At the r2SCAN+rVV10 level, the reaction H* + H* → H2(g) (recombinative desorption) at neighbouring atoms of two dimers in one row (Si-H and Si-H) on H-covered Si(001)-2×1, strained by +1.5% in its plane (2.44 nm² cell) (remark: this method missed its lab check on barriers) shows a reaction barrier of 2.34 eV, a reverse barrier from the adsorbed products of 0.10 eV and an effective energy barrier including the desorption step (largest climb from any state to any later state) of 2.34 eV. According to r2SCAN meta-GGA, a Ga atom (bonded to 4 O; 3.68 Å from the defect) at interstitial H (charge -1; as H on metal; nearest metals Ga at 1.6 Å, In at 2.1 Å, Ga at 2.9 Å, Ga at 3.3 Å and Ga at 3.7 Å) in amorphous In-Ga-Zn oxide (In:Ga:Zn = 2:1:1) (remark: not checked against measurements; a learned potential made the glass; usually not the lowest form at this charge; includes a lasting rearrangement of the glass; without the cell's charged background, about 0.2 eV higher per unit of positive charge; with the core hole its sign may differ) has an initial-state Ga 1s binding energy relative to the average for gallium in the defect-free film of 0.08 eV and a ΔEB(Ga 1s, initial state) with respect to the same site in the defect-free cell of 0.01 eV. At the RPBE + defect scattering theory level, tetragonal Al4Ca (I4/mmm) (remark: not checked against measurements; a host atom left its site as it relaxed) shows a residual resistivity per at.% of excess Ca (dilute limit, with Al vacancy as the compensating defect, at the 4d Al site) of 99.0 μΩ cm. According to rev-vdW-DF2//r2SCAN+rVV10, the reaction HCl(g) → HCl(surface, split or whole) on HCl/a-Al2O3 (coverage 0.9 nm⁻², clean starting surface) (surface unit cell of 1.11 nm²) (remark: not checked against measurements; a rebuilt layer, which a real surface needn't reach; one patch of a glass that a learned potential made) has a mean ΔE_rxn from zero up to this coverage of -2.42 eV.